Calculated properties

At the DFT (r2SCAN) level, Ge3MoSiTi (space group #5) shows an average Mo-site bond length (14 nearest neighbors) of 2.900 Å.